Computed values

At the r2SCAN, with faces that a learned potential relaxed and DFT didn't level, CuRhZr2 (No. 11) shows a formation energy of a 5 nm particle, from slabs that a learned potential relaxed and DFT didn't of -0.245 eV per atom.